Simulation summary

gas-phase dissociative attachment (e + Pt(CO)₃(PH₃) → PH₃ + Pt(CO)₃⁻) | r2SCAN-D4//ωB97X-D3(BJ) (remark: not checked against measurements) | thermochemical reaction threshold ΔE(0 K): -0.88 eV
α-cristobalite SiO₂ (101) with silanol number αOH = 4.9 nm⁻² (single silanols), C atom (in C5H5Ru; bonded to H, 2 C and Ru; one of 5 alike) of the adsorbed product of the step O-H* + RuCp2 → O-Ru(C5H5)* + CpH, adsorbed at a surface density of 0.61 × 10¹⁴ per cm² | r2SCAN+rVV10 (remark: the product may have lower forms) | C–H bond length: 1.08 Å | bonded C–C distance: 1.44 Å | C–Ru bond length: 2.08 Å | height h above the top non-H atom of the adsorbate-free slab: 1.7 Å
MgO (Fm-3m), Zr on Mg's site, charge +2, atom: Mg with 6 O at 2.04 to 2.17 Å, 3.1 Å from the defect | r2SCAN ΔSCF (remark: such values missed their lab check, which had only other elements; the frozen core may make Mg's shifts 10 to 20% too large) | ΔEB(Mg 2p) relative to the perfect crystal: 0.90 eV | initial-state term of ΔEB(Mg 2p) (defective minus perfect crystal): 0.93 eV | final-state term of the Mg 2p CLS (referenced to the defect-free bulk): -0.03 eV
amorphous Al₂O₃ film on a monolayer of MoS₂, O atom (bonded to 2 Al at 1.71 to 1.87 Å with an angle of 90°; 0.0 Å from the defect's centre; 1.3 Å into the amorphous Al2O3 from the interface) at an O dangling bond (backed by one Al) (charge -1; 1.3 Å into the amorphous Al2O3 from the interface) in a stack | r2SCAN ΔSCF on HSE06+D3(BJ) geometries (remark: atoms' shifts narrowly missed their lab check; one small model of the interface) | O 1s core-electron binding energy shift (ΔCEBE), zeroed at the interior average of the amorphous Al₂O₃ film without the defect: -2.51 eV
the gas-phase dissociative electron attachment e⁻ + ZrEtCl2 → ZrCl2⁻ + C2H5 | ωB97M-V//ωB97X-D3(BJ) (remark: not checked against measurements) | thermochemical reaction threshold ΔE(0 K): 1.45 eV
a-Al₂O₃ with a surface OH coverage of 7.2 per nm², reaction MoOF4 → MoOF3* + F* at a full inhibitor layer of acetic acid (bound by AcOH + OH* → C2H3O2* + H2O; 5.4 per nm²), less one molecule per cell,, 1.11 nm² supercell | r2SCAN+rVV10 (remark: one patch of a glass that a learned potential made; the reference layer relaxed to a lower form; the slab has a lower form) | r‡(Mo–O) for the reacting atoms: 1.96 Å | r‡(F–Al) for the reacting atoms: 1.88 Å | r‡(Mo–F) for the reacting atoms: 3.22 Å | r‡(O–Al) for the reacting atoms: 1.88 Å
gaseous TaOF, name: fluorooxotantalum | binary-encounter-Bethe (BEB) theory on Hartree-Fock orbitals with an ωB97M-V threshold (remark: not checked against measurements; Hartree-Fock's electronic state may differ from DFT's; spin-contaminated) | total electron ionization cross section at 70 eV: 6.79 Å² | total electron ionization cross section at 100 eV: 6.79 Å² | total electron ionization cross section at 200 eV: 5.71 Å² | total electron ionization cross section at 500 eV: 3.55 Å² | total electron ionization cross section at 1000 eV: 2.21 Å²
the gas-phase dissociative electron attachment e⁻ + GeF(OH) → GeF + OH⁻ | ωB97M-V//ωB97X-D3(BJ) (remark: not checked against measurements) | thermochemical reaction threshold ΔE(0 K): 2.90 eV
Ga₃Pd₅ (No. 55), structure optimized with r2SCAN, axes chosen so that b > a > c | LAK + Boltzmann transport with a constant relaxation time (remark: the same calculation in r2SCAN missed its lab check on Hall coefficients for a constant mean free path; a component's sign depends on the scattering that is assumed) | normal Hall coefficient at 295 K (low field along a, negative for n-type conduction): 0.525 ×10⁻¹⁰ m³/C | ordinary low-field Hall coefficient RH for B ∥ b at 295 K (negative for electrons): 0.213 ×10⁻¹⁰ m³/C | ordinary part of the weak-field Hall coefficient at 295 K for H//c (RH < 0 if electron-like): -1.32 ×10⁻¹⁰ m³/C | direction-averaged ordinary low-field Hall coefficient RH at 295 K (negative for electrons): -0.195 ×10⁻¹⁰ m³/C
anatase-phase TiO₂ with 1 Al substituted for Ti and 1 Li inserted interstitially in a cell of 16 formula units, stress-free C2 structure, lowest-energy arrangement identified, parent anatase axes, a ≤ b | LDA (remark: not checked against measurements) | lattice constant a: 3.751 Å | b: 3.751 Å | cell length c: 9.394 Å | unit-cell volume per formula unit (V/Z): 33.04 Å³ | maximum lattice angle deviation from 90°: 0.1 degrees
polar orthorhombic (Pca21) ZrO₂ with N on 3.12% of the anion sites and compensating vacancies on 1.56% of the O sites, Zr₃₂O₆₁N₂ periodic cell, no epitaxial constraint, relaxed lattice | LDA (remark: not checked against measurements) | a: 5.208 Å | lattice parameter b: 5.020 Å | c-axis length: 5.051 Å
a-Ga₂O₃, Ga atom (neighbours O at 1.85, 1.86 and 1.87 Å; H at 1.93 Å; nearest metal Ga at 2.71 Å; 1.65 Å from the defect) at an O vacancy holding one H (charge 0; as H on metal; the missing O was bonded to 3 Ga; nearest metals Ga at 1.6 Å, Ga at 1.8 Å, Ga at 2.0 Å, Ga at 3.2 Å and Ga at 3.4 Å) | LAK on r2SCAN geometries (remark: a learned potential made the glass; this form is never the stable one in HSE06) | s-channel spin population in the atom's projector augmented-wave sphere: 0.062 electrons | p-orbital spin population in the atom's PAW sphere: 0.063 electrons | d-orbital spin population in the atom's PAW sphere: 0.009 electrons
interstitial H in amorphous Ga-Zn-O with an Ga/Zn atomic ratio of 1/2, 156-atom cell, configuration 3, Fermi energy at the conduction band edge, ½H₂ reference | HISS (remark: a learned potential made the glass; the activation energy is too high, to judge by measurements) | formation energy of the most stable site plus percolation barrier for migration, charge +1: 1.08 eV
reaction CoCp2* → Co(cyclo[CCHCHCHCH])(Cp)* + H* on Co/Si-terminated CoSi(100) | rev-vdW-DF2 | C-H bond length in the transition state (breaking bond): 1.55 Å | imaginary frequency of the transition state (magnitude, rigid slab): 668 1/cm | Bader charge on the adsorbate in the transition state (net): 0.26 e | ZPE correction to the forward barrier: -0.11 eV
gaseous SiCl(OMe), name: chloro(methoxo)silicon | binary-encounter-Bethe (BEB) theory on Hartree-Fock orbitals with an ωB97M-V threshold (remark: not checked against measurements) | total electron ionization cross section at 10 eV: 0.0392 Å² | total electron ionization cross section at 12 eV: 0.423 Å² | total electron ionization cross section at 15 eV: 1.50 Å² | total electron ionization cross section at 20 eV: 3.72 Å² | total electron ionization cross section at 30 eV: 7.00 Å² | total electron ionization cross section at 50 eV: 9.66 Å²
the reaction AlH2Br* → AlHBr* + H* on Mo(110) | optB88-vdW//rev-vdW-DF2 (remark: the same calculation in rev-vdW-DF2 missed its lab check) | activation energy from the adsorbed reactant: 0.04 eV | TS energy vs. gas-phase reactant: -3.01 eV